## Cu2MgV2O8 in C2/m
r2SCAN+U results
formation enthalpy: -2.0 eV atom⁻¹

## manganese(II) orthovanadate in I-4
r2SCAN+U results
formation enthalpy: -2.3 eV atom⁻¹

## CaNiRh2Ga4 in R-3m
DFT (r2SCAN) results
formation enthalpy: -0.6 eV atom⁻¹

## Cs2CrCl5·4H2O in C2/c
r2SCAN+U results
formation enthalpy: -1.4 eV atom⁻¹

## Ag3CdF7 in Cm
DFT (r2SCAN) results
formation enthalpy: -1.6 eV atom⁻¹

## Pd2Zn6Al in C2/m
DFT (r2SCAN) results
formation enthalpy: -0.3 eV atom⁻¹

## BaZn(CO3)2 in R-3
DFT (r2SCAN) results
formation enthalpy: -2.0 eV atom⁻¹

## Y4InSnN2 in P-6m2
DFT (r2SCAN) results
formation enthalpy: -1.3 eV atom⁻¹

## Sr2InZrO6 in P2_1/c
DFT (r2SCAN) results
formation enthalpy: -2.8 eV atom⁻¹

## LiAc4CuO8 in Cmmm
DFT (r2SCAN) results
formation enthalpy: -2.9 eV atom⁻¹

## Mn2FeSi in F-43m
DFT (r2SCAN) results
formation enthalpy: -0.2 eV atom⁻¹

## BaTi2F10 in C2/c
DFT (r2SCAN) results
formation enthalpy: -3.8 eV atom⁻¹